Crystal & Case & Theory & Remark & Result \\
\hline
gaseous SiMe3Br⁺ & doublet, cation of: bromotrimethylsilane & ωB97X-D3(BJ) & - & shortest Si–C bond length (central atom to ligand) 1.833 Å; maximum Si–C distance (central atom to ligand) 2.142 Å; distance between Si and Br 2.166 Å; smallest ∠(Br–Si–C) 93 degrees; maximum Br-Si-C angle 115 degrees; narrowest C–Si–C angle 104 degrees \\
a free-standing (011) film of 8 cation layers cut from monoclinic (P21/c) Hf0.5Zr0.5O2 & Hf and Zr in alternate planes, with 2 × (O replaced by 2 F) on each face per 38 Å² cell & r2SCAN+rVV10 & not checked against measurements; the k-mesh can miss a band edge & average ionization potential of the two surfaces 9.68 eV; electron affinity χ (two-surface average) 5.28 eV; calculated electronic band gap (counting any surface states) 4.4 eV \\
w-Zn$_{0.67}$Mg$_{0.33}$O with 8.33% Al and 4.17% compensating vacancies on the cation sublattice & stress-free, one quasi-random Zn26Mg16Al4O48 cell & DFT (LDA) & not checked against measurements & k_t² 20.3 % \\
removal of one iodine atom from an isolated TaCl$_{2}$I molecule to leave TaCl$_{2}$ & - & PBE0-D3(BJ)//ωB97X-D3(BJ) & not checked against measurements; a ground state's spin is unsure & bond dissociation energy at 0 K 3.34 eV \\
gas-phase ion-pair formation e⁻ + Ir(acac)(chd) → Ir(acac)⁻ + chd⁺ + e⁻ & acac: acetylacetonato, chd: 1,3-cyclohexadiene & PBE0-D3(BJ)//ωB97X-D3(BJ) & not checked against measurements; a ground state's spin is unsure & 0 K thermochemical threshold energy 11.50 eV \\
Ge-doped polar orthorhombic ZrO$_{2}$ (Pca2₁) with Ge on 6.25% of cation sites & (111) film at -1% biaxial strain, one quasi-random Zr30Ge2O64 cell, uniform polarization reversal with oxygen crossing the cation planes, through Pbcm & DFT (LDA) & not checked against measurements & ferroelectric switching barrier 125.6 meV per formula unit; ΔE between final and initial polarization states, E$_{final}$ − E$_{initial}$, with dopants kept on their original sites -5.9 meV per formula unit; P$_{sp}$ (half the switching charge along c) 74.3 μC/cm² \\
gaseous BHMeCl & name: chloro(methyl)borane & PBE0-D3(BJ)//ωB97X-D3(BJ) & - & vertical ionization potential 10.84 eV; adiabatic ionisation potential (AIP) 10.48 eV \\
RuCp2 adsorbed on Ru/Si-terminated CsCl-type RuSi(110) & - & detailed balance with unit sticking on rev-vdW-DF2 & this method missed its lab check on binding energies & log10 of the desorption rate constant in s⁻¹ at 200 °C 10.4; log10 of the desorption rate constant in s⁻¹ at 300 °C 11.3; log10 of the desorption rate constant in s⁻¹ at 400 °C 11.9 \\
amorphous Si3N4 with 4.3 NH2 and 4.3 NH per nm², carrying the product of N-H* + Ru(EtCp)2 → N-Ru(EtCp)* + EtCpH & H2 adsorbed, 1.16 nm² cell & ωB97M-V//r2SCAN+rVV10 & not checked against measurements; one patch of a glass that a learned potential made; the precursor's own reaction is doubtful; the slab has a lower form & molecular E$_{ads}$, negative for exothermic adsorption -0.14 eV \\
TiO$_{2}$(101) (anatase, clean surface) & ordered monolayer of the phosphonic acid C4H11O3P (R-PO(OH)2 → RPO3H* + H*, R = butyl, H* on a surface anion) & rev-vdW-DF2 & this kind of calculation missed its lab check; at one density or more, protons moved, so the layer isn't quite the equation's product & most stable coverage by energy per molecule (among 2.58, 3.45 and 5.17) 2.58 molecules/nm² \\
removal of C$_{2}$H$_{4}$ from gaseous W(C$_{2}$H$_{4}$)(CO)$_{5}$ to leave W(CO)$_{5}$ & - & ωB97M-V//ωB97X-D3(BJ) & not checked against measurements & bond dissociation energy at 0 K 1.48 eV \\
amorphous In-Ga-Zn oxide (In:Ga:Zn = 5:1:6) & Zn atom (bonded to 4 O; 3.78 Å from the defect) at interstitial H (charge -1; as a hydroxyl; nearest metals Zn at 2.3 Å, In at 2.6 Å, In at 2.8 Å, Zn at 2.9 Å and In at 2.9 Å) & LAK on r2SCAN geometries & such values missed their lab check; a learned potential made the glass; it may ionize in a larger cell; metals trap two of the electrons, and in HSE06 such forms are almost never as stable as charge +1; the sign means little, as η is near 1 & ⁶⁷Zn quadrupolar coupling constant C_Q 12.3 MHz \\
acetylacetone (enol) adsorbed on bare hexagonal La2O3(0001) & coverage 0.83 per nm², reacted: split into C5H7O2 (on La) and H (on O), 1 O-H bond opened & r2SCAN+rVV10 & other products may be lower & reactive adsorption energy E$_{ads}$ vs. gas-phase adsorbate (more negative = stronger binding) -1.92 eV \\
reaction 5 NbF5(g) + 37/4 SiHCl3(g) + 37/4 H2(g) → Nb5Si3(s) + 25/4 SiF4(g) + 111/4 HCl(g) & - & CCSD(T) with measured sublimation enthalpies and rev-vdW-DF2's formation energy of the solid & - & reaction enthalpy ΔH at T = 298 K -0.05 eV \\
InCl(OCH$_{2}$CF$_{3}$)⁺ formation from gaseous InCl$_{2}$(OCH$_{2}$CF$_{3}$)⁺ by neutral loss of Cl & - & ωB97M-V//ωB97X-D3(BJ) & not checked against measurements & dissociation energy at 0 K 1.58 eV \\
Sr-doped monoclinic ZrO$_{2}$ (P21/c) with Sr on 9.38% of cation sites and charge-compensating vacancies on 4.69% of O sites & stress-free, one quasi-random Zr29Sr3O61 cell & r2SCAN+rVV10 & - & mean static dielectric constant at fixed strain 19.8; lowest principal clamped static permittivity ε^S 17.1; middle principal static relative permittivity at fixed strain 20.4; largest principal static dielectric constant at fixed strain 21.8 \\